r²SCAN predicts that L10 PtCd (remark: not checked against measurements) has an open-sheet share of the Fermi surface area of 100 %.
r²SCAN gives LaOs2Si2 (I4/mmm) (remark: not checked against measurements) a closed hole pockets, proportion of FS area of 91 % and a closed electron pocket share of the Fermi surface area of 9 %.
r²SCAN gives ZrCo3B2 (P6/mmm) (remark: not checked against measurements; the lattice has imaginary phonons at 295 K in one or more functionals) an open-sheet share of the Fermi surface area of 82 %, a closed electron pocket share of the Fermi surface area of 10 % and a closed hole pockets, proportion of FS area of 7 %.
r²SCAN predicts that NiZnSb (F-43m) (remark: not checked against measurements) has an open-sheet share of the Fermi surface area of 90 % and a closed hole pockets, proportion of FS area of 10 %.